[PBEsol on r2SCAN+rVV10 geometries] a free-standing (001) film of 2 cation layers cut from polar orthorhombic (Pca21) Hf0.5Zr0.5O2, polar axis c, Hf and Zr in alternate planes, with 2 × (O replaced by 2 F) on each face per 26 Å² cell, faces named by its polarization as cut (remark: not checked against measurements; the film left that phase as it relaxed, and what it became depends on the search; rough, as the bare film leaves this phase): ΔE per O → 2 F exchange vs. the bare slab (HF in, H₂O out, negative if favorable) = -2.198 eV
[r2SCAN on r2SCAN+rVV10 geometries] slab model of the orthorhombic Pca21 HfO₂ (011) surface (free-standing, 8 cation layers), polar axis c, with 3 × (O replaced by 2 F) on each face per 37 Å² cell (remark: not checked against measurements; includes the effect of the field from its faces' net charge; rough, as the bare film leaves this phase): ΔE per O → 2 F exchange vs. the bare slab (HF in, H₂O out, negative if favorable) = -1.771 eV
[one-shot HSE06 on r2SCAN+rVV10 orbitals and geometries] isolated slab with 8 metal-atom layers built from bulk P42/nmc ZrO₂ in the (100) orientation, indexed on a 3.6 × 3.6 × 5.2 Å cell, with 2 H2O taken up on each face per 37 Å² cell (remark: the same calculation in r2SCAN+rVV10 missed its lab check; rough, as the bare film leaves this phase): mean H₂O uptake energy per molecule, relative to the adsorbate-free film (negative if downhill) = -1.153 eV